First-principles data

NiCuBi (P4/nmm, #129) | r2SCAN meta-GGA | elastic stiffness C11: 144 GPa | elastic stiffness C12: 55.9 GPa | elastic stiffness C13: 76.0 GPa | elastic stiffness C33: 131 GPa | elastic stiffness C44: 41.4 GPa | elastic stiffness C66: 25.1 GPa
CrAl6 (Cmcm) | r2SCAN meta-GGA | elastic stiffness C44: 51.4 GPa | elastic stiffness C55: 50.1 GPa | elastic stiffness C66: 65.9 GPa